DFT results

- clean Ru(0001) surface, reaction MoCp2H2 → MoH(C5H5)2* + H* (MoCp2H2 = bis(cyclopentadienyl)dihydridomolybdenum), lateral cell area: 1.01 nm²: rev-vdW-DF2//r2SCAN+rVV10 (remark: not checked against measurements; a structure isn't fully relaxed) reaction energy before product desorption, relative to the separated reactants -2.32 eV
- elementary step MoH2* + H* → MoH* + H2* on Mo(111): r2SCAN+rVV10//rev-vdW-DF2 (remark: this method puts whole depositions too far uphill) ΔEr (each adsorbed species calculated separately) 1.19 eV